DFT results

TaNb$_{12}$Sb$_3$ (Pmmm), titanium on the niobium site (Ti$_{Nb}$) (site 3 of 5), 8.33% Ti doping by rev-vdW-DF2 => density of states within about 0.4 eV of the Fermi energy 0.862 states/eV per atom